First-principles data

orthorhombic KGeO$_2$H (Cmcm, No. 63) by SevenNet-0 (machine-learned potential) -> formation energy from the elements -1.01 eV atom⁻¹
rhombohedral ordered Ge$_{0.2}$Si$_{0.8}$C (R3m, No. 160) by DFT (PBEsol) -> elastic stiffness coefficient c$_{13}$ 59.96 GPa, elastic stiffness coefficient c$_{33}$ 523.1 GPa, elastic stiffness coefficient c$_{44}$ 157.1 GPa, Hill-averaged Poisson ratio 0.174, calculated Vickers hardness (empirical relation) 26.93 GPa, longitudinal wave velocity of the polycrystalline aggregate 10.88 km s⁻¹
orthorhombic CdPbGeO$_4$ (Pmc2$_1$, No. 26), +0.8% isotropic strain within the (100) plane by DFT (LDA) -> calculated electronic band gap 0.00 eV
tetragonal Zr$_2$PdSb$_3$ (P-4m2, No. 115), -1.5% isotropic strain within the (001) plane by LDA+SOC -> average DOS within approximately ±0.2 eV of the Fermi level 0.544 states/eV per atom
orthorhombic ordered In$_{0.2}$Al$_{0.8}$Sb (Imm2, No. 44), +3% isotropic strain within the (001) plane by DFT (PBEsol) -> elastic strain energy 12.02 meV atom⁻¹, mean in-plane normal stress in the tension-positive convention 2.061 GPa
monoclinic platinum monogermanide (C2/m, No. 12), at p = 2 GPa by PET-MAD-S 1.6 (machine-learned potential) -> lowest optical phonon frequency at Γ (imaginary shown as negative) 56.56 cm^-1
trigonal CsSbTeO$_6$ (P312, No. 149) by DFT (PBEsol) -> m$_e$* 0.50 m0
Ga6N2P3As (P3m1), +3% biaxial strain in the (0001) plane by DFT (PBEsol) (remark: without LO-TO splitting) -> highest phonon wavenumber at q = 0 (without LO–TO splitting) 593 cm^-1
rhombohedral ordered Mg$_{0.75}$Cd$_{0.25}$Se (R-3m, No. 166) by DFT (PBEsol) -> cell volume per atom 20.8 Å^3/atom
Mg3N2 (R-3c) by SevenNet-0 (machine-learned potential) -> formation energy from the elements -0.74 eV atom⁻¹ [expt.: Mg3N2 (Ia-3): formation enthalpy = -461.2 kJ/mol, or -0.956 eV/atom (298 K)]
tetragonal yttrium arsenate (I4$_1$/a, No. 88), constrained to the ScAsO$_4$ lattice by DFT (r2SCAN) -> calculated minimum direct energy gap 5.710 eV
rhombohedral CdGaSbTe (R3m, No. 160), +1.5% isotropic strain within the (0001) plane by SevenNet-0 (machine-learned potential) -> elastic strain energy 2.276 meV atom⁻¹, mean in-plane normal stress in the tension-positive convention 0.739 GPa
tetragonal In$_2$NiCu (P4/mmm, No. 123) by PET-OMat-S (machine-learned potential) -> lowest optical phonon frequency at Γ (imaginary shown as negative) 88.46 cm^-1
monoclinic K$_2$NaH$_2$F (Cm, No. 8), -2.4% isotropic strain within the (001) plane by DFT (r2SCAN) -> first-shell K bond distance (max.) 2.813 Å, out-of-plane strain ε$_⊥$ for the (001) orientation 1.617 %
rhombohedral SrPb$_3$S$_4$ (R-3m, No. 166) by DFT (r2SCAN) -> calculated electronic band gap 1.25 eV
rhombohedral CaBi$_2$ZrO$_6$ (R3, No. 146), at p = 4.5 GPa by v2-sregTM -> calculated electronic band gap 3.23 eV